Simulation summary

At the r²SCAN on HSE06 geometries level, the C-Cu pair (C_O–Cu_i) in low quartz (SiO2) (charge +2, spin 1/2, about C1 symmetry, nucleus: O with 2 Si at 1.60 to 1.61 Å, 2.67 Å from the atom with the most spin) (remark: may be spin-contaminated) shows a quadrupole coupling eQVzz/h of ¹⁷O of -4.62 MHz and a net spin on the atom (in its Voronoi cell) of 0.034 electrons.

According to r²SCAN on HSE06 geometries, Os on the Zn site (Os_Zn) in wurtzite ZnO (charge +1, spin 3/2, about Cs symmetry, nucleus: O with 4 Zn at 1.97 to 1.98 Å, 3.44 Å from the atom with the most spin) (remark: the ground state is unsure) has a quadrupole coupling eQVzz/h of ¹⁷O of 0.35 MHz and a net spin on the atom (in its Voronoi cell) of 0.035 electrons.